ωB97M-V//ωB97X-D3(BJ) predicts that the gas-phase dissociation Pd(OH)(Me-amd)⁺ → Pd(OH)⁺ + Me-amd (Me-amd: N,N'-dimethylacetamidinato) (remark: not checked against measurements) has a dissociation energy (T = 0 K) of 3.94 eV. r2SCAN+rVV10 gives the band of the rock of CH3 bonded to C (mixed with the C-C stretch of CH3 bonded to C; rock of CH3 bonded to N; the lower in wavenumber of 2 such; 3 modes per cell) at the reacting site after the step Hf(NEtMe)4 → Hf(NEtMe)3* + NEtMe* on p(2×2) buckled-dimer reconstruction of clean Si(100) (1.2 nm² per periodic cell) (remark: the product may have lower forms) a weight of the assigned motion in the band of 39 %. r2SCAN-D4//ωB97X-D3(BJ) gives gas-phase electron-impact dissociative ionization of ScCl$_{3}$(THF) to ScCl$_{2}$(THF)⁺ + Cl, with 2 electrons outgoing (thf: tetrahydrofuran) (remark: not checked against measurements) a thermodynamic threshold (T = 0 K) of 11.06 eV. r²SCAN gives an added Ni atom in a-Y$_{2}$O$_{3}$ (q = 0, average of the lowest-energy sites of the cells) (remark: a learned potential made the glass) an atoms-in-molecules (AIM) charge on Ni of 0.05 e and a spin moment of the whole cell (N↑ − N↓) of 0.0 Bohr magnetons. rev-vdW-DF2//r2SCAN+rVV10 predicts that the etch reaction ZnCl2(s) + HI(g) → ZnClI(g) + HCl(g) of ZnCl$_{2}$ in its bulk form [Pna21] (remark: only r2SCAN+rVV10 has a lab check's verdict) has an overall reaction energy per atom removed of 1.06 eV. PBE0-D3(BJ)//ωB97X-D3(BJ) predicts that the abstraction reaction Ta(CH$_{3}$O)$_{5}$ + F → Ta(CH$_{3}$O)$_{4}$(HCHO) + HF in the gas phase (remark: the same calculation in ωB97M-V missed its lab check on transition metals' reaction enthalpies) has a H(products) − H(reactants) at 298 K of -173.5 kJ/mol. r²SCAN predicts that an In atom (neighbours O at 2.09, 2.12, 2.18 and 2.18 Å; H at 1.81 Å; nearest metal Zn at 2.87 Å; 1.81 Å from the defect) at interstitial H (charge -1; as H on metal; nearest metals In at 1.8 Å, Zn at 1.9 Å, Ga at 2.7 Å, Zn at 2.8 Å and In at 3.6 Å) in amorphous In-Ga-Zn-O (In:Ga:Zn = 2:1:2) (remark: such values missed their lab check, which had only other elements; a learned potential made the glass; usually not the lowest form at this charge; includes a lasting rearrangement of the glass) has a ¹¹⁵In NQCC (C_Q) of 280 MHz and an EFG asymmetry parameter η of 0.57. DD-r2SCAN gives a complex of an Y dopant on a Hf site and an O vacancy defect in monoclinic hafnium oxide [#14] (O site, CN = 3 (Hf), d$_{avg}$ = 2.08 Å, M = 1 μB (q = 0), 0 μB (q = -1)) an E(−1/0) - E$_{VBM}$ of 5.05 eV and an E$_{CBM}$ - E(−1/0) of 1.53 eV. RPBE on rescaled rev-vdW-DF2 geometries gives boron diffusion toward the stepped Rh(211) surface from below (from the preferred subsurface site in the top 2.15 Å to the preferred adsorption site, at 1.4 B atoms per nm²) (remark: not checked against measurements) an overall activation energy (no ZPE) of 0.57 eV. DD-PBE0 on HSE06 geometries gives a Mn interstitial in zinc-blende Si$_{0.5}$Ge$_{0.5}$ (an ordered alloy, charge 0, spin 3/2, about C3v symmetry, nucleus: Mn with 4 Si at 2.43 to 2.53 Å and 6 Ge at 2.77 to 2.86 Å, part of the defect and with the most spin) (remark: not checked against measurements; the ground state is unsure) a manganese-55 quadrupolar coupling constant of 27.3 MHz. B3LYP-D4/C-PCM predicts that the third transition state in the aqueous cleavage of the Si-O bond of Si(OH)3-OB(OH)2 (a cluster model of borosilicate glass) by HF with H3PO4 (3 further explicit waters, etchant at 1 mol/L, its parts already together, associative path; at this point: H transfer) has an interatomic distance r(Si-O) for the bond to the departing group of 1.865 Å and an unsigned wavenumber of the imaginary mode of 662 cm^-1. HSE06 on r2SCAN geometries gives an O atom (bonded to 3 In and 1 Ga at 1.86 to 2.33 Å) in a-InGaO (In:Ga = 3:1) (quenched structure 7, no defects) (remark: such values missed their lab check; a learned potential made the glass) a ¹⁷O quadrupolar coupling constant C_Q of -2.23 MHz. LAK ΔSCF on r2SCAN geometries predicts that an In atom (with a share of the trapped electrons; neighbours O at 2.07, 2.07, 2.23 and 2.47 Å; nearest metal In at 2.84 Å; 1.63 Å from the defect) at an O vacancy with one H 2.1 Å away (charge -1; as H on metal; the missing O was bonded to 3 In; the metals nearest to the vacant site are In at 1.6 Å, In at 1.8 Å, In at 2.1 Å, In at 3.6 Å and In at 3.8 Å) in amorphous In2O3 (remark: not checked against measurements; a learned potential made the glass; it may ionize in a larger cell; metals trap two of the electrons, and in HSE06 such forms are almost never as stable as charge +1; without the cell's charged background, about 0.2 eV higher per unit of positive charge) has an indium 3d core-level binding energy minus its mean value in the film without defects of -0.48 eV. HSE06 on r2SCAN geometries gives Sb-doped MgZnO$_{2}$ (Pmc2₁), 12.5% Sb_Zn, 2.6×10²¹ cm⁻³ (ordered (non-random) alloy, ordered array of neutral dopants, undoped-host r2SCAN cell, site point group Cs, SOC off) (remark: not checked against measurements; the host is distorted throughout the cell; another form is close in energy, and other methods may prefer it) a total spin moment per impurity of 1 Bohr magnetons, a spin magnetic moment at the Sb site of 0.39 Bohr magnetons and a spin magnetic moment on the atoms coordinating Sb of 0.21 Bohr magnetons. optB86b-vdW on r2SCAN geometries gives a Fe dopant on a Rh site in RhAl (rhodium aluminide) [#221] (remark: not checked against measurements) a solution energy of Fe relative to bulk Fe and bulk Rh of 1.21 eV. HSE06 on r2SCAN geometries predicts that an O atom (bonded to 1 In and 3 Ga; to 1 In and 2 Ga without the defect; 2.65 Å from the defect) at an O vacancy holding two H (charge 0; as two H on metals; the missing O was bonded to 2 Ga and 1 Zn; nearest metals Ga at 1.8 Å, Ga at 2.4 Å, Zn at 2.6 Å, Ga at 3.0 Å and Ga at 3.6 Å) in amorphous In-Ga-Zn-O (In:Ga:Zn = 1:4:1) (remark: such values missed their lab check; a learned potential made the glass; includes a lasting rearrangement of the glass) has a ¹⁷O quadrupolar coupling constant C_Q of -1.69 MHz. HSE06 predicts that a complex of an O dopant on a P site and a S dopant on a P site in zinc-blende gallium phosphide (charge +1, spin 1/2, about Cs symmetry, nucleus: Ga with 4 P at 2.35 to 2.36 Å, 3.93 Å from the atom with the most spin, mean of 2 alike) (remark: this charge is never the stable one) has a Voronoi spin population of the atom of 0.022 electrons, a site-projected net spin of s character (PAW sphere) of 0.005 electrons, an integrated p spin density inside the atomic PAW sphere of 0.010 electrons and a N$_{d}$↑ − N$_{d}$↓ in the atom's PAW sphere of 0.004 electrons. ωB97M-V/SMD//B3LYP-D4 gives Si–Ge bond oxidation in Si(OH)$_{3}$-Ge(SiH$_{3}$)$_{3}$ (SiGe model cluster) by aqueous HO$_{2}$⁻ (extra explicit H2O: 3, etchant: 1 mol/L, path: alternative to lowest found, mechanism: multistep oxidation) (remark: this method missed its lab check; ωB97M-V's barriers for Ge and SiGe are far above those from measured etch rates) a ΔG‡ at 25 °C (maximum rise in G from the reactants or any prior minimum) of 58.9 kJ/mol. r2SCAN+rVV10 predicts that a onefold-coordinated O atom bonded to a single Hf near the interface of amorphous HfO$_{2}$ on monolayer WSe$_{2}$ (1.2 Å into the amorphous HfO2 from interface 1, total charge 0, reaction: O-H → bare O + H on a nearby anion) (remark: one path at one site in one model; only H's modes are counted, with one too many at the saddle; not checked against measurements) has a ΔE$_{ZPE}$‡ (forward, H) of -0.019 eV, a ZPE correction to E$_{a}$,fwd with D in place of H of -0.013 eV, a ΔZPE of the reverse barrier with hydrogen of -0.030 eV, a change in reverse barrier height due to zero-point energy, D case of -0.022 eV, a zero-point energy correction to the reaction energy, with hydrogen of 0.012 eV and a zero-point energy correction to the reaction energy, with deuterium of 0.008 eV. r²SCAN predicts that Mo at the Σ3 (111)[1-10] symmetric tilt grain boundary (coherent twin) in fcc Ir (substituting for Ir, 1.3 solute atoms per nm²) has a nearest-neighbor Mo-Ir distance (shortest) of 2.70 Å, a net atomic charge of the Mo solute from Bader analysis of 1.23 e and a GB expansion along the plane normal, referenced to the clean GB of 0.00 Å. HSE06 on r2SCAN geometries gives an In atom (bonded to 5 O; 2.99 Å from the defect) at an O vacancy (charge +2; the missing O was bonded to 2 In and 2 Zn; nearest metals In at 1.8 Å, Zn at 2.0 Å, Zn at 2.3 Å, In at 3.0 Å and Ga at 3.3 Å) in amorphous In-Ga-Zn-O (In:Ga:Zn = 2:3:1) (remark: such values missed their lab check, which had only other elements; a learned potential made the glass) a ¹¹⁵In NQCC (C_Q) of -334 MHz. r²SCAN gives an O atom (bonded to 3 In; 2.67 Å from the defect) at an O vacancy holding one H (charge -1; as H on metal; the missing O was bonded to 4 In; nearest metals In at 2.1 Å, In at 2.1 Å, In at 2.5 Å, In at 2.6 Å and In at 2.8 Å) in amorphous In-Ga-Zn-O (In:Ga:Zn = 3:1:1) (remark: not checked against measurements; a learned potential made the glass; it may ionize in a larger cell; metals trap two of the electrons, and in HSE06 such forms are almost never as stable as charge +1; without the cell's charged background, about 0.2 eV higher per unit of positive charge; with the core hole its sign may differ) an O 1s BE shift (initial state only) vs. mean O BE of the defect-free film of -0.87 eV and an O 1s binding energy shift in the initial-state approximation, relative to the same atom without the defect of 0.05 eV. r²SCAN predicts that Pd migration by the interstitial mechanism in WC [P-6m2] has a Bader charge on Pd in the most stable configuration of -0.59 e, a m_Pd, lowest-energy state of 0 Bohr magnetons, a ground-state relaxation volume of 21.7 Å³, a minimum Pd-C distance in the ground state of 1.93 Å and a minimum Pd-W distance in the ground state of 2.40 Å. B3LYP-D4/C-PCM predicts that the intermediate in the aqueous cleavage of the Si-N bond of Si(CH3)(OH)2-NHSiH3 (a cluster model of SiCN) by HF with HCl (3 further explicit waters, etchant at 1 mol/L, its parts already together, associative path; at this point: adduct) has an interatomic distance r(Si-N) for the bond to the departing group of 2.116 Å, a length of the new Si-F bond of 1.702 Å and an angle between the newly formed bond and the leaving-group bond of 175 degrees. r2SCAN molecular dynamics predicts that one impact of a neutral 25 eV He atom on W(100) without adsorbates (incidence ⊥ surface, top-layer W 0.90 Å off the incident axis, another W 1.31 Å off it at depth 1.5 Å, slab T = 0 K, depth from the top host atom (+ below, − above)) (remark: one trajectory, not a mean) has a slab KE at t = 12.7 fs of 0.60 eV, a slab KE at t = 15.1 fs of 0.75 eV, a slab KE at t = 40.7 fs of 3.82 eV, a slab KE at t = 47.9 fs of 5.16 eV, a slab KE at t = 96.4 fs of 4.81 eV and a slab KE at t = 191.6 fs of 7.36 eV. r²SCAN gives NbAl3 [I4/mmm] (D022 structure, in tension along [100], other stresses relaxed) (remark: past the first instability in r2SCAN) an effective elastic modulus of the slowest sound wave at tensile strain ε = 15% of 17.3 GPa. HSE06 on r2SCAN geometries predicts that a Zn atom (bonded to 3 O at 1.84 to 1.93 Å) in amorphous In-Ga-Zn-O (In:Ga:Zn = 1:3:6) (quenched structure 8, no defects) (remark: such values missed their lab check; a learned potential made the glass) has a nuclear quadrupole coupling constant C_Q of ⁶⁷Zn of 53.1 MHz. r²SCAN predicts that N$_{2}$ as a molecular interstitial in an amorphous oxide with cation composition In:Ga = 2:1 (remark: a learned potential made the glass; not checked against measurements; a lower hop is often missed; one hop doesn't show how mobile it is) has a scatter (one standard deviation) among sites beside voids of the barrier for the easiest single jump of N$_{2}$ to another position in charge state 0 of 0.62 eV. LAK on r2SCAN geometries gives an O atom (bonded to 3 Ga; 3.93 Å from the defect) at interstitial H (charge -1; as H on metal; nearest metals Ga at 1.5 Å, Ga at 2.5 Å, Ga at 2.8 Å, Ga at 2.9 Å and Ga at 2.9 Å) in a-GaZnO (Ga:Zn = 5:1) (remark: such values missed their lab check; a learned potential made the glass; usually not the lowest form at this charge; includes a lasting rearrangement of the glass) a ¹⁷O quadrupolar coupling constant C_Q of 4.95 MHz. rev-vdW-DF2 predicts that COOH on Ru(10$\bar{1}$5) with 1.2 DMBD nm⁻² preadsorbed (1.69 nm² cell, dmbd: 2,3-dimethylbutadiene) has a net atoms-in-molecules (AIM) charge of the adsorbate of -0.45 e, an adsorbate-induced work function change of 0.19 eV and a highest adsorbate normal-mode frequency (harmonic approximation) of 3515 cm^-1. HSE06 gives a complex of a substitutional Be dopant and a substitutional Ge dopant in C (carbon) [#227] (charge -1, spin 1/2, about C3v symmetry, nucleus: C with 3 C at 1.51 to 1.53 Å and 1 Be at 1.61 Å, 2.52 Å from the atom with the most spin, mean of 3 alike) an A(¹³C) principal value (smallest in magnitude) of 13.1 MHz, a middle principal component of the carbon-13 HFC tensor (ordered by magnitude) of 13.5 MHz, a ¹³C hyperfine tensor eigenvalue with the largest absolute value of 37.6 MHz and a core-polarization contribution to the ¹³C isotropic hyperfine coupling constant of -8.45 MHz. rev-vdW-DF2 predicts that Mn_6 supported on β-Si$_{3}$N$_{4}$ (10$\bar{1}$0) with 4.5 NH$_{2}$ per nm² and 4.5 NH per nm² (lowest total energy among the structures sampled, no cluster-surface reaction) (remark: the same calculation in r2SCAN+rVV10 missed its lab check; its magnetic state differs between methods) has a per-atom dissociation energy of the supported cluster into isolated adatoms of 1.37 eV, a ΔE for detaching one adatom to infinite separation on the surface of 2.67 eV, a binding energy per atom relative to free atoms (positive = bound) of 1.98 eV and a ΔE of fission into supported clusters of size 3 and 3 of 3.88 eV.